crystal  case  method  Ga displacement from the ideal lattice site [Å]
zinc blende ZnTe  Ga replacing Zn, charge +1  r2SCAN  0.00